r2SCAN gives Rh4Ni2Hf2B (space group I4/mmm) a site-resolved magnetic moment (Ni) of 0.18 Bohr magnetons and a site-resolved magnetic moment (Rh) of 0.06 Bohr magnetons.

r2SCAN+rVV10 predicts that C13H9Cl2N5 (space group P-1) has an average Bader volume per C atom of 10.1 Å3, an average Bader volume per H atom of 6.0 Å3, an average Bader volume per N atom of 13.0 Å3 and an average Bader volume per Cl atom of 29.8 Å3.

r2SCAN gives Cu9Sc2Ca (space group R-3m) an electron occupation of the 3d subshell per scandium atom of 1.9, a DOS-weighted average of E − E_F over occupied Sc 3d states of -2.09 eV, an electron occupation of the 3d subshell per copper atom of 9.8 and a DOS-weighted average of E − E_F over occupied Cu 3d states of -3.23 eV.

r2SCAN+rVV10 predicts that BaP2F12 (space group P-4m2) has an electron DOS mass m_de of 0.64 mₑ, a CB effective density of states at room temperature of 1.3e+19 cm^-3, a splitting between the lowest and second-lowest conduction bands of 0.82 eV, a hole effective mass m_h* of 13 mₑ, a hole DOS mass m_dh of 19 mₑ and a VB effective density of states at room temperature of 2e+21 cm^-3.

r2SCAN+rVV10 shifted to the HSE06 gap predicts that Ag2TlNaTe2 (space group P-3m1) has a long-wavelength index of refraction of 3.17, an electronic part of the relative permittivity (ε_el) of 10.0, a real refractive index (589 nm) of 3.47, a birefringence Δn at long wavelengths of 0.449, a birefringence (λ = 589 nm) of 0.266 and a direct absorption onset at α = 1 μm⁻¹ of 1.09 eV.

r2SCAN gives Ag3P2O8 (space group P1) a bulk/shear modulus ratio of 3.49, a longitudinal sound velocity of 3.85 km/s, a speed of sound (transverse waves) of 1.75 km/s, a mean sound velocity v_m of 1.98 km/s, a Debye temperature (Θ_D) of 241 K and a κ_min of 0.69 W/(m K).

r2SCAN predicts that Cu8MgSc3 (space group P3m1) has a hyperbolic bandwidth of 0.00 eV and an average imaginary part of the interband relative permittivity (800–2500 nm) of 47.

r2SCAN+U shifted to the HSE06 gap predicts that V4CaO8 (space group Cm) has a n(589 nm) at 14° from the a axis of 1.94, a refractive index along the b axis at 589 nm of 1.91 and a 589 nm refractive index for polarization 28° off the c-axis of 3.10.

r2SCAN gives Zn3HoP3 (space group P63/mmc) (remark: 4f levels left out) an E_above_hull of 0.0 meV/atom and a D_calc of 5.62 g/cc.

r2SCAN gives SnTaRu2 (space group I4/mmm) a Ru-site μ_spin magnitude (incl. SOC) of 0.57 Bohr magnetons.

r2SCAN predicts that Mn2GaB2 (space group Cmmm) has a log-log slope of magnetic moment versus volume of 1.51 and a bulk modulus under hydrostatic loading of 127 GPa.

r2SCAN gives NiBaSbH2 (space group P63/mmc) a 450 nm reflectance of 34 %, a 550 nm reflectance of 35 %, a 633 nm reflectance of 36 % and a 650 nm reflectance of 37 %.

r2SCAN gives LiNbO3-type ZnGeO3 (space group R3c) an average Bader volume per Zn atom of 8.8 Å3, an average Bader volume per Ge atom of 6.1 Å3 and an average Bader volume per O atom of 10.8 Å3.

r2SCAN predicts that In7CuBa2 (space group P-4m2) has a Ba 5d partial density of states at the Fermi level per eV per Ba atom of 0.32, a Cu 3d partial density of states at the Fermi level per eV per Cu atom of 0.10, an In 5s partial density of states at the Fermi level per eV per In atom of 0.039 and an In 5p partial density of states at the Fermi level per eV per In atom of 0.27.

r2SCAN gives In2PdTi3 (space group P4/mmm) an electron occupation of the 5p subshell per indium atom of 2.5 and a DOS-weighted average of E − E_F over occupied In 5p states of -3.43 eV.

r2SCAN gives SnCoFe2 (space group F-43m) a shear modulus G of 59.8 GPa, an E-modulus of 159 GPa, a lateral contraction ratio ν of 0.33, a D_calc of 9.03 g/cc, a bulk modulus under hydrostatic loading of 154 GPa and an A^U of 2.9.